Calculated properties

BaNiP [P6_3/mmc, No. 194]; r2SCAN; enthalpy of formation: -0.9 eV/atom
NbNiAg [P4/nmm, No. 129]; r2SCAN; enthalpy of formation: 0.1 eV/atom
Ba12Lu23AgO48 [Pm, No. 6]; r2SCAN; enthalpy of formation: -3.4 eV/atom
Cs2KLuH6 [Fm-3m, No. 225]; r2SCAN; enthalpy of formation: -0.4 eV/atom
Pb2InTe2Br [Cmcm, No. 63]; r2SCAN+rVV10; enthalpy of formation: -0.5 eV/atom
LaYbYHfSe6 [R3, No. 146]; r2SCAN; enthalpy of formation: -2.0 eV/atom
niobium ditelluride [Cc, No. 9]; r2SCAN+D4; enthalpy of formation: -0.5 eV/atom
Al2SbAs [R3m]; r2SCAN+rVV10; enthalpy of formation: -0.4 eV/atom